Formula & Space group & Case & Theory & Remark & Result \\
\hline
Ag₄In₄O₃₂Se₇W & No. 8 & - & DFT (r2SCAN) & - & formation energy per atom -1.01 eV per atom \\
BCoPr(100) surface & No. 129 & - & DFT (r2SCAN) & on (100), with the saddle 0.46 eV below the gas & r2SCAN NH₃(g) dissociative chemisorption barrier 0.00 eV \\
Al₂CTe & No. 122 & v_{Al}⁰ & DFT (r2SCAN) & - & total magnetic moment difference (cell with one vacancy minus perfect cell) 1 μ_B \\
FeCo4 & I4/m & (310) surface & RPBE & - & adsorption energy of atomic hydrogen at the GGA-RPBE level -0.412 eV \\
Ho2CF2 & P-3m1 & - & r²SCAN+rVV10 & no self-trapped carrier was found & stabilisation energy of the self-trapped hole relative to the delocalised hole 0.00 eV \\
BiHgP(112̄0) surface & No. 156 & - & r²SCAN+rVV10 & - & electron work function 4.23 eV \\
CY₃ & No. 164 & - & vdW-DF3-opt2 & - & net spin moment 0.00 Bohr magnetons per atom \\
Au₃Mg₂Sc(101̄3) surface & No. 164 & - & DFT (r2SCAN) & - & surface energy 1.08 J/m² \\
Sc5AsSe4 & Immm & - & r²SCAN+rVV10 & - & shear modulus 50 GPa; Young's modulus 128 GPa \\
Nb₈O₄₈Sb₇Ti₈Tl(100) surface & No. 1 & - & DFT (r2SCAN) & perhaps lowered by a distortion & surface energy 1.06 J/m² \\
SSb₂Se₂ & No. 166 & Cr_{Sb} & the study of a defect (r²SCAN+rVV10, against HSE06's band edges) & - & E_f(defect) at EF = (EV + EC)/2 for the most favorable chemical potentials 0.35 eV \\
O₉Sc₄V₂ & No. 165 & - & DFT (r2SCAN) & - & shear modulus 88 GPa; Young's modulus 229 GPa \\
La₄SbSn₂ & No. 122 & - & DFT (r2SCAN) & - & K0 51 GPa \\
Nb₃Se₆Tl₂ & No. 189 & - & DFT (r2SCAN) & - & density ρ 7.12 g cm⁻³; energy above the lowest-energy combination of other phases -20 meV atom⁻¹; energy of cohesion 4.45 eV per atom; DOS(EF) 0.34 per eV per atom \\
As₃₂Be₇Cd₈Si₁₆Zn & No. 82 & - & r²SCANh & - & volume per atom 21.4 Å³/atom \\
quadruple perovskite Cr₄Cu₃O₁₂Y & - & - & r²SCAN+rVV10 & - & electron band mass 1.42 mₑ \\
Al₁₅NiO₃₂Sn₈ & No. 1 & - & DFT (r2SCAN) & the magnetic order is undecided & maximum on-site magnetic moment 1.86 μ_B; Js 0.04 T; energetic preference for ferromagnetism over the lowest-lying alternative ordering 0.0 meV per magnetic atom \\
ScHf6N8 & Fm-3m & dilute Rh solute & DFT (r2SCAN) & - & Rh solution enthalpy 1.30 eV; dissolution energy of rhodium at saturation 1.74 eV; change in crystal volume on incorporating a single rhodium impurity -2.8 Å³ \\
Fe₃NiP₂ & No. 38 & elements: metals & DFT (r2SCAN) & - & minimum swap energy ΔE_swap over pairs of unlike atoms -0.02 eV \\
In₂MoO₆ & No. 136 & - & hybrid DFT (HSE06) & - & computed energy band gap 2.33 eV \\
C₃N₄Zr₈ & No. 12 & molybdenum dissolved at low concentration & DFT (r2SCAN) & - & Mo solution enthalpy 2.00 eV; dissolution energy of molybdenum at saturation 2.00 eV; change in crystal volume on incorporating a single molybdenum impurity -5.4 Å³ \\
CaO₈V₄ & No. 12 & - & r²SCAN+U & the magnetic order is undecided & maximum on-site magnetic moment 1.43 μ_B; Js 0.42 T; energetic preference for ferromagnetism over the lowest-lying alternative ordering 0.0 meV per magnetic atom \\
Ag3SbS4 & Pmn21 & - & DFT (r2SCAN) & - & volume per atom 24.2 Å³/atom \\
Al₂O₅Zn₂ & No. 160 & - & DFT (r2SCAN) & - & energy separation to the next band at the valence band maximum 0.00 eV; minimum splitting between the top two valence bands near the VBM 0.00 eV; abs(Ev↑ − Ev↓) 0.00 eV \\